rev-vdW-DF2 predicts that NbPt3SSe7 (P3m1) has a formation energy of -0.50 eV per atom. PET-OMat-S (machine-learned potential) predicts that the molybdenum nickel silicide MoNiSi₂ (Pmn2₁, no. 31) has a shear modulus (Hill average) of 76.42 GPa, a Young's modulus (Hill average) of 202.2 GPa, a Poisson's ratio (Hill average) of 0.323, a longitudinal speed of sound in a polycrystal of 6.531 km/s, a transverse speed of sound in a polycrystal of 3.341 km/s and an elastic Debye temperature of 476.6 K. GFN1-xTB (tight binding) predicts that hcp palladium (P6₃/mmc, no. 194) (-2% biaxial strain in the (10-10) plane) has a lowest optical phonon at the zone centre (negative if imaginary) of 54.88 cm⁻¹. PET-OMat-S (machine-learned potential) predicts that the Sm-Rh-In compound SmRhIn₅ (P4/mmm, no. 123) has a volume of 23.8 Å³ per atom.